crystal  symmetry  method  energy to lift an f electron into the empty bands, in the Hubbard-I limit [eV]
Yb₂NiCu  Amm2  DFT (PBEsol)  5.9